Calculated properties

* VPd4Cu3 (Im-3m, No. 229): r2SCAN meta-GGA B0 170 GPa
* CuCd4O5 (P2_1/c, No. 14): r2SCAN+U B0 141 GPa
* Ni7O8 (Cmmm, No. 65): r2SCAN+U B0 184 GPa
* Cu12Fe17RuO40 (C2/m, No. 12): r2SCAN meta-GGA B0 173 GPa